Calculated properties

formula; space group; system; functional; computed direct band gap [eV]
Ag6SnSO8; I41/amd; +2% biaxial strain in the (110) plane, other dimensions held; HSE06 hybrid DFT; 0.582
AuGaSnSe4; I-4, No. 82; -; DFT (PBEsol); 0.153